{"formula": "InY4S2", "sg": "P2_1/m", "case": "neutral yttrium monovacancy (4-fold site), calculated in a cell of 28 atoms", "xc": "HISS", "density of states within about 0.4 eV of the Fermi energy [states/eV per atom]": 0.440}